hybrid DFT (HSE06) run on hexagonal lanthanum(III) oxide (#164), substitutional nitrogen impurity at the oxygen site paired with a substitutional zirconium impurity at the lanthanum site (N_O–Zr_La), charge +1, spin 1/2, on the O site with 6 La at a mean 2.73 Å, about C1 symmetry, nucleus: La with 6 O at 2.35 to 2.72 Å and 1 N at 2.76 Å, 2.76 Å from the atom with the most spin (remark: this charge is never the stable one; the isotropic part lacks core polarization) finished: A_iso(¹³⁹La) = -11.8 MHz, b(¹³⁹La) (A∥ = a_iso + 2b) = 1.74 MHz